Within r2SCAN, orthorhombic CuNi₄Si₇Zn (Imma) is found to have a bulk elastic modulus of 156 GPa. hexagonal Al₂C₃CaSi (P6₃mc) was studied in r2SCAN, where its bulk elastic modulus equals 154 GPa. orthorhombic Ga₂SnTa₅ (Fmmm) was studied in r2SCAN, where its bulk elastic modulus equals 190 GPa. triclinic O₉V₅ (P1̄) was studied in r2SCAN, where its bulk elastic modulus equals 127 GPa. NaIn5Se8 (F-43m) was studied in r2SCAN+rVV10, where its bulk elastic modulus equals 54 GPa. BiInO3 (Pnma) was studied in r2SCAN+rVV10, where its bulk elastic modulus equals 154 GPa. Cd2Au2O7 (Fd-3m) was studied in r2SCAN, where its bulk elastic modulus equals 170 GPa. Within r2SCAN+D4, SbAsSeS2 (Pnma) is found to have a bulk elastic modulus of 23 GPa. Within r2SCAN+rVV10, TlInTe (P-3m1) is found to have a bulk elastic modulus of 25 GPa. Within r2SCAN+rVV10, SiO2 (I-42d) is found to have a bulk elastic modulus of 27 GPa. In experiments on SiO2 (amorphous, fused silica), the bulk modulus is 37 GPa (approximate value). tetragonal Sb₂ZnZr₅ (I4/mcm) was studied in r2SCAN, where its bulk elastic modulus equals 117 GPa. Rb2UO4 (I4/mmm) was studied in r2SCAN+U, where its bulk elastic modulus equals 59 GPa. orthorhombic Ga₃Hg₅La₂ (Cmmm) was studied in r2SCAN, where its bulk elastic modulus equals 50 GPa. Within PBEsol, monoclinic sodium cuprate(III) (C2/m) is found to have a bulk elastic modulus of 69 GPa. Within r2SCAN, hexagonal B₅Cr₃ (P6̄2m) is found to have a bulk elastic modulus of 299 GPa. Zr4N5Te (P-3m1) was studied in PBEsol, where its bulk elastic modulus equals 130 GPa.